r2SCAN+rVV10 run on polar orthorhombic (Pca21) ZrO2 with Gd on 3.12% of the cation sites and Nb on 3.12% of the cation sites, stress-free, one quasi-random Zr30GdNbO64 cell, uniform polarization reversal with oxygen crossing the cation planes, through Pbcm (remark: 4f levels left out) finished: transition-state cell volume normalised by the number of cation sites = 33.18 Å^3, theoretical VBM–CBM gap (at the transition state) = 3.75 eV
r2SCAN+rVV10 run on non-polar orthorhombic (Pbcn) HfO2 with Ce on 12.5% of the cation sites, with the dopants filling adjacent cation planes in turn, normal to the polar phase's a axis, stress-free, Hf28Ce4O64 cell finished: cell volume per cation = 37.06 Å^3